| crystal | space group | case | theory | density of states within about 0.4 eV of the Fermi level [states/eV per atom] | energy relative to the unstrained cell [meV/atom] | uniaxial stress, positive in tension [GPa] |
|---|---|---|---|---|---|---|
| Hf₃NbO₈ | Cmmm, orthorhombic | uniaxial strain ∥ [010]: +4.5% | PBEsol | 0.393 | 28.85 | 19.92 |